First-principles data

rev-vdW-DF2//r²SCAN+rVV10 predicts that an inhibitor layer of CF3C2H4SH (bound by CF3C2H4SH → C3H4SF3* + ½ H2) on bare Cu(111) (1.48 nm² cell) (remark: r2SCAN+rVV10 missed its lab check on layers' densities and losses) has a differential adsorption reaction energy per molecule, 0 → 0.7 molecules/nm² (negative = exothermic) of -1.07 eV.

optB88-vdW//r²SCAN+rVV10 predicts that an inhibitor layer of aniline (bound by aniline → C6H6N* + ½ H2) on bare Ru(10-10) surface (supercell area of 0.92 nm²) (remark: r2SCAN+rVV10 missed its lab check on layers' densities and losses; its electronic state is in doubt; this form may be reached only by further steps) has a differential adsorption reaction energy per molecule, 0 → 1.1 molecules/nm² (negative = exothermic) of -2.72 eV.

rev-vdW-DF2//r²SCAN+rVV10 predicts that an inhibitor layer of iodoethane (bound by EtI → C2H5* + I*) on clean (100)-oriented TiN surface (supercell area of 1.78 nm²) (remark: r2SCAN+rVV10 missed its lab check on layers' densities and losses; its electronic state is in doubt) has a differential adsorption reaction energy per molecule, 0 → 0.6 molecules/nm² (negative = exothermic) of -1.77 eV.

ωB97M-V//r²SCAN+rVV10 predicts that an inhibitor layer of phenylphosphonic acid (bound by PhPO3H2 + OH* → PC6H6O3* + H2O) on SiOCH model surface of methylated a-SiO2 (2.8 Si-CH3/nm², 1.4 OH/nm²) (supercell area of 1.45 nm²) (remark: r2SCAN+rVV10 missed its lab check on layers' densities and losses; another form might fill its gaps; one patch of a glass that a learned potential made; the slab may have a lower form) has a differential adsorption reaction energy per molecule, 0 → 0.7 molecules/nm² (negative = exothermic) of -0.56 eV.

optB88-vdW//r²SCAN+rVV10 predicts that an inhibitor layer of butylphosphonic acid (bound by BuPO3H2 + OH* → PC4H10O3* + H2O) on disordered RuO2/Ru(0001) with 3.8 OH nm⁻², a stand-in for ruthenium's native oxide (supercell area of 1.57 nm²) (remark: r2SCAN+rVV10 missed its lab check on layers' densities and losses; its electronic state is in doubt; one patch of a glass that a learned potential made; sensitive to the site) has a differential adsorption reaction energy per molecule, 0 → 0.6 molecules/nm² (negative = exothermic) of -1.79 eV.

r²SCAN+rVV10 gives an inhibitor layer of aniline (bound by aniline → C6H6N* + ½ H2) on bare Rh(111) surface (supercell area of 0.99 nm²) (remark: this method missed its lab check on layers' densities and losses) a differential adsorption reaction energy per molecule, 0 → 1 molecules/nm² (negative = exothermic) of -2.34 eV.

r²SCAN+rVV10 gives an inhibitor layer of 3-hexyne (bound by hexyne → C6H9* + ½ H2) on bare cubic TaN(100), distorted (1.54 nm² cell) (remark: this method missed its lab check on layers' densities and losses; its electronic state is in doubt) a differential adsorption reaction energy per molecule, 0 → 0.6 molecules/nm² (negative = exothermic) of -2.40 eV.

ωB97M-V//r²SCAN+rVV10 gives an inhibitor layer of aniline (bound by aniline + OH* → C6H6N* + H2O) on GaN(0001) with every outermost Ga atom capped, 75% by OH and 25% by H2O (supercell area of 1.05 nm²) (remark: r2SCAN+rVV10 missed its lab check on layers' densities and losses; sensitive to the site; some protons have moved; the slab has a lower form; this layer may not form) a differential adsorption reaction energy per molecule, 0 → 1 molecules/nm² (negative = exothermic) of -0.04 eV.